Computed values

r2SCAN run on ZnPd4Mn in C2/m finished: DOS at the Fermi level = 0.32 per eV per atom
r2SCAN run on Sn4In2Ir4Ca in I-42m finished: DOS at the Fermi level = 0.058 per eV per atom
r2SCAN run on Pd3Ba6O in Cmc2_1 finished: DOS at the Fermi level = 0.67 per eV per atom
r2SCAN run on Ga3MgY2 in Fmmm finished: DOS at the Fermi level = 0.43 per eV per atom
r2SCAN run on ScTaFe2 in P4/mmm finished: DOS at the Fermi level = 0.30 per eV per atom
r2SCAN run on Ni14VMg in P4/mmm finished: DOS at the Fermi level = 0.96 per eV per atom
r2SCAN run on BaLa4In5 in P4/mmm finished: DOS at the Fermi level = 0.55 per eV per atom
r2SCAN run on PtRuWV in Pmmm finished: DOS at the Fermi level = 0.69 per eV per atom